aqueous cleavage of the Si-O bond of Si(OSi(OH)3)2F-OSi(OH)3 (a cluster model of SiO2) by acid hydrolysis with H3O⁺, 3 further explicit waters, etchant at 1 mol/L, associative path
functional: ωB97M-V/SMD//B3LYP-D4
remark: this method missed its lab check; probably too high, as the hydronium must stay beside the bond
ΔG‡ at 25 °C (maximum rise in G from the reactants or any prior minimum): 93.5 kJ/mol
per-bond log10 TST rate (rate in s⁻¹) for 1 M etchant at T = 25 °C: -3.6
Eyring log(k2/M⁻¹ s⁻¹) per bond at 25 °C and infinite dilution: -3.6